Calculated properties

According to r²SCAN+rVV10, Cs2PaI5F (I4mm) has a Bader partial charge averaged over Cs sites of 0.85 e, a Bader partial charge averaged over Pa sites of 2.27 e, a Bader partial charge averaged over I sites of -0.65 e and a Bader partial charge averaged over F sites of -0.72 e.
At the r2SCAN meta-GGA level, YRh₂Al (Fm3̄m, No. 225) shows a Bader partial charge averaged over Y sites of 1.62 e, a Bader partial charge averaged over Rh sites of -1.43 e and a Bader partial charge averaged over Al sites of 1.24 e.
At the r²SCAN+rVV10 level, GaAlSe3 (Cmc21) shows a Bader partial charge averaged over Ga sites of 1.07 e, a Bader partial charge averaged over Al sites of 2.21 e and a Bader partial charge averaged over Se sites of -1.10 e.
According to r2SCAN meta-GGA, YPdAsO (P4/nmm) has a Bader partial charge averaged over Y sites of 2.13 e, a Bader partial charge averaged over Pd sites of -0.27 e, a Bader partial charge averaged over As sites of -0.43 e and a Bader partial charge averaged over O sites of -1.43 e.